DFT results

triclinic Y16C7PS8 (P-1)
functional: HSE
density: 4.83 g/cm³
energy above competing phases: 3 meV/atom

Sc2Zr3Ge4 (P21/c), (100) surface
functional: GGA-PBEsol
work function: 4.78 eV

A15 Mo3Al
functional: r²SCAN
bulk modulus: 236 GPa

(230) monoclinic Zn2InPN4 surface (Pc)
functional: r²SCAN
remark: may be polar
surface energy: 1.51 J/m2